First-principles data

The neutral phosphorus vacancy (V_{P}) (site 2 of 4) in B7P4AsSb2 (space group Cm, no. 8) (28-atom supercell) was studied in r2SCAN, where its theoretical E_LUMO − E_HOMO equals 0.000 eV.

Within r2SCAN, the (110) face of antifluorite dimagnesium carbide (11.5 Å slab) is found to have an IP of 4.07 eV.

Within r2SCAN+SOC, the (001) face of Ga2La3Ge4 (space group C2/m, no. 12) (8.5 Å slab) is found to have a density of states within about 0.2 eV of the Fermi energy of 0.439 states/eV per atom.

The (010) face of Sc2S2Te (space group Immm, no. 71) (10.1 Å slab) was studied in PBEsol, where its IP equals 5.48 eV.

The (0001) surface of Co2In3 (space group P-3m1) (10.5 Å film) was studied in PBEsol, where its net magnetization equals 0.10 μB/atom.

Within PBEsol+D3, β-potassium silanide is found to have a theoretical widest DOS gap near the Fermi level EF of 2.447 eV and a theoretical E_LUMO − E_HOMO of 2.447 eV.

Within HSE06, the (100) surface of ScRhPtIn (space group I-4m2) (8.5 Å film) is found to have a density of states within about 0.2 eV of the Fermi energy of 0.292 states/eV per atom.

Within HISS, the neutral zinc vacancy (V_{Zn}) (5-fold site) in Zn4ScLa3 (space group P4/mmm, no. 123) (32-atom supercell) is found to have a density of states within about 0.4 eV of the Fermi energy of 0.748 states/eV per atom.

The (100) surface of In3Al2AsSb4 (space group I-4m2) (8.9 Å film) was studied in WC, where its theoretical band gap Eg equals 0.59 eV.

Sn substituting for Bi in Pd9Al2Bi (space group P4/mmm) (1 in 4) was studied in MS-PBEl, where its density of states within about 0.4 eV of the Fermi energy equals 0.538 states/eV per atom.

Within r2SCAN, SnZn4Au3Ca2 (space group C222, no. 21) is found to have a lattice constant a of 6.022 Å, a b of 6.061 Å and a lattice parameter c of 11.22 Å.

Within PBEsol, MoP (space group P63/mmc) (under +1% of biaxial strain in the (0001) plane) is found to have a density of states within about 0.4 eV of the Fermi energy of 0.414 states/eV per atom.

Within PBEsol, the neutral gold vacancy (V_{Au}) in AuNaS (space group P63/mmc, no. 194) (24-atom supercell, elemental reference states) (remark: doubtful: the cell's symmetry or starting geometry may have kept it from a lower structure) is found to have a ΔEf of -0.26 eV.

Within LDA, HgK2GeSe4 (space group I-42m, no. 121) (remark: doubtful) is found to have a directionally averaged hole effective mass (harmonic mean) of 1.030 m0.

The (100) face of calcium orthostannate (space group Pbam, no. 55) (11.5 Å slab) was studied in HSE12s (remark: doubtful: it includes the strain energy of another functional's geometry), where its γ_surf equals 1.71 J/m^2.

Within BEEF-vdW, TaRu3Co2Al4 (space group Amm2) (remark: doubtful) is found to have a highest spin moment of any atom of 0.219 μB.

Within PBEsol, FeCrVSi (space group F-43m, no. 216) is found to have a lattice constant a of 5.647 Å, a theoretical density of 6.892 g/cm^3, a ⟨dNN⟩ of 2.445 Å and a minimum distance between any two atoms of 2.445 Å.

Lu5SbTeO12 (space group P1) was studied in r2SCAN+D3(BJ), where its directionally averaged hole effective mass (harmonic mean) equals 2.400 m0 and its ΔH_mix relative to Sb6TeO12 (R-3) and Lu6TeO12 (R-3) equals 23.33 meV per atom.

Within PBEsol, the neutral aluminum vacancy (V_{Al}) (next to 10 Al and 4 Cr) in Al2Cr (space group Cmcm, no. 63) (48-atom supercell) is found to have a density of states within about 0.4 eV of the Fermi energy of 0.530 states/eV per atom, a degree of spin polarisation around EF of 1.08 %, a net spin magnetization integrated over the cell of 0.279 μB and a highest spin moment of any atom of 2.047 μB.

Within HSE06, the (100) face of Cu2AgPSe4 (space group I-42m, no. 121) (8.6 Å slab) is found to have a CBM depth below vacuum of 4.27 eV.

The (10-10) face of AlY6Te2 (space group P-62m, no. 189) (21.3 Å slab) was studied in r2SCAN+SOC, where its workfunction equals 3.10 eV.

LuYO4 (space group Cm) was studied in HSE06, where its minimum distance between any two atoms equals 1.444 Å.

Hg2Zn3CdS2Se4 (space group P1) was studied in Stillinger-Weber (force field), where its V/N equals 24.3 Å³/atom.

NaCl-type magnesium selenide was studied in vdW-DF-cx, where its V/N equals 20.9 Å³/atom.